{"compound": "NaBi", "space_group": "I41/amd", "method": "DFT-r2SCAN", "total magnetic moment per atom [μB/atom]": 0.00}
{"compound": "ZnMnV4O8", "space_group": "I-4", "method": "r2SCAN+U", "total magnetic moment per atom [μB/atom]": 0.36}
{"compound": "NaAuF4", "space_group": "P4/mcc", "method": "DFT-r2SCAN", "total magnetic moment per atom [μB/atom]": 0.00}
{"compound": "monoclinic GeP", "method": "r2SCAN+rVV10", "total magnetic moment per atom [μB/atom]": 0.00}
{"compound": "ZnCoSi2O6", "space_group": "R3", "method": "r2SCAN+U", "total magnetic moment per atom [μB/atom]": 0.00}
{"compound": "CsYS4", "space_group": "P4/nbm", "method": "r2SCAN+rVV10", "total magnetic moment per atom [μB/atom]": 0.00}
{"compound": "WTe2O7", "space_group": "Pmn21", "method": "r2SCAN+D4", "total magnetic moment per atom [μB/atom]": 0.00}
{"compound": "K2SrCr2O8", "space_group": "R-3m", "method": "r2SCAN+rVV10", "total magnetic moment per atom [μB/atom]": 0.00}
{"compound": "Na2V3O5", "space_group": "Cm", "method": "r2SCAN+U", "total magnetic moment per atom [μB/atom]": 0.00}
{"compound": "Pd3S4Cl2", "space_group": "C2/m", "method": "r2SCAN+rVV10", "total magnetic moment per atom [μB/atom]": 0.00}
{"compound": "CsCuHg2I6", "space_group": "P21", "method": "r2SCAN+rVV10", "total magnetic moment per atom [μB/atom]": 0.00}
{"compound": "Li4CaZnFe4O10", "space_group": "P1", "method": "DFT-r2SCAN", "total magnetic moment per atom [μB/atom]": 0.00}
{"compound": "Sc2FeGa", "space_group": "Fm-3m", "method": "DFT-r2SCAN", "total magnetic moment per atom [μB/atom]": 0.00}
{"compound": "SrSnXe2F6", "space_group": "Fm-3m", "method": "DFT-r2SCAN", "total magnetic moment per atom [μB/atom]": 0.00}
{"compound": "BN", "space_group": "P63/mmc", "method": "DFT-PBE", "total magnetic moment per atom [μB/atom]": 0.00}
{"compound": "MgZnMn3Ti3O12", "space_group": "R3", "method": "DFT-r2SCAN", "remark": "the magnetic order is undecided", "total magnetic moment per atom [μB/atom]": 0.15}